Computed values

C12H8Cu2N4S3 in No. 13 was studied in r2SCAN+rVV10, where its electrons per atom (filled shells, H 1s) equals 0.6, its band centre from the valence band top (filled shells, H 1s) equals -7.30 eV, its electrons per atom (filled shells, S 3p) equals 4.1 and its band centre from the valence band top (filled shells, S 3p) equals -4.32 eV.